Computed values

r2SCAN shifted to the HSE06 gap gives TlPt$_2$S$_3$ (P$\bar{3}$m1, trigonal) a zero-frequency electronic refractive index of 3.42, a high-frequency dielectric constant of 11.7, a real part of the complex refractive index at 589 nm of 4.25, a birefringence in the long-wavelength limit of 0.182, a birefringence Δn at 589 nm of 1.594 and a lowest photon energy with direct absorption coefficient α$_{dir}$ ≥ 1 μm⁻¹ of 1.59 eV.
r2SCAN+rVV10 shifted to the HSE06 gap predicts that Cs3Ca2I2Cl5 (I4/mmm) has a zero-frequency electronic refractive index of 1.72, a high-frequency dielectric constant of 2.96, a real part of the complex refractive index at 589 nm of 1.75, a birefringence in the long-wavelength limit of 0.016, a birefringence Δn at 589 nm of 0.019 and an Abbe value of 36.